Formula; System; Theory; Remark; Result
the reaction SiH2OH* → SiH2* + OH* on Mo(110); -; harmonic transition-state theory on rev-vdW-DF2; this method missed its lab check on barriers; "log10 of the forward rate constant in s⁻¹ at 200 °C 7.3; log10 of the forward rate constant in s⁻¹ at 300 °C 8.2; log10 of the forward rate constant in s⁻¹ at 400 °C 8.8; log10 of the reverse rate coefficient in s⁻¹ per surface site at 300 °C, for unit coverages of the reacting species 5.1"
the reaction cymene* + O* → cyclo[C(C(CH3)2)CHCHC(CH3)CHCH]* + OH* on Ru(10-11); cymene: p-cymene; harmonic transition-state theory on r2SCAN+rVV10//rev-vdW-DF2; "the same calculation in rev-vdW-DF2 missed its lab check on barriers; the barrier may be too low, as DFT didn't follow the whole path"; "common logarithm of the rate constant of the forward reaction in s⁻¹ per site, at 200 °C and unit coverages -0.6; common logarithm of the rate constant of the forward reaction in s⁻¹ per site, at 300 °C and unit coverages 1.8; common logarithm of the rate constant of the forward reaction in s⁻¹ per site, at 400 °C and unit coverages 3.5; log10 of the reverse rate coefficient in s⁻¹ per surface site at 300 °C, for unit coverages of the reacting species 1.5"
reaction RhCp(CO)2* → RhCp(CO)* + CO* on Rh(211); -; harmonic transition-state theory on rev-vdW-DF2; "this method missed its lab check on barriers; a bond is so stretched that an adsorbate may be little more than its pieces; a lower path, on which other bonds change too, may exist; the barrier may be far too high, as the path may not begin at the reactant's lowest pose; it probably has a faster way to split"; "log10 of the forward rate constant in s⁻¹ at 200 °C 4.9; log10 of the forward rate constant in s⁻¹ at 300 °C 6.2; log10 of the forward rate constant in s⁻¹ at 400 °C 7.2"